DFT results

Q: What does r²SCAN+rVV10 give for the ligand transfer F* + CH3OH → OCH3* + HF, which hands OCH3 to a top Ga atom (originally bonded to 3 F and 2 O) on fluorinated β-Ga2O3(010), with 11.6 F per nm² (1.37 nm² cell) (remark: the surface is metastable, as it has a lower form)?
A: The Bader charge of the reacting F atom at the transition state is -0.72 e, the Bader charge of the reacting H atom at the transition state is 0.75 e and the Bader charge of the reacting O atom at the transition state is -1.19 e.